DFT results

Q: What does r2SCAN meta-GGA give for B2PN in I-42d?
A: The net spin moment is 0.00 Bohr magnetons per atom.

Task: estimate the r2SCAN+U result for Cu2Be3O4 in R-3m.
Answer: net spin moment 0.00 Bohr magnetons per atom

Task: estimate the r2SCAN meta-GGA result for Fe5Co5Al6Si4 in I-4.
Answer: net spin moment 0.00 Bohr magnetons per atom

Q: What does r2SCAN+U give for AcCuO2 in R-3m?
A: The net spin moment is 0.00 Bohr magnetons per atom.

Task: estimate the r2SCAN meta-GGA result for Zn4Ga5Al3O16 in Pmma.
Answer: net spin moment 0.00 Bohr magnetons per atom

Task: estimate the r2SCANh result for orthorhombic perovskite barium titanate.
Answer: net spin moment 0.00 Bohr magnetons per atom

Q: What does r2SCAN meta-GGA give for K5Te in Pmmn?
A: The net spin moment is 0.00 Bohr magnetons per atom.

Task: estimate the r2SCAN+U result for CoMnO2 in I-42d.
Answer: net spin moment 0.50 Bohr magnetons per atom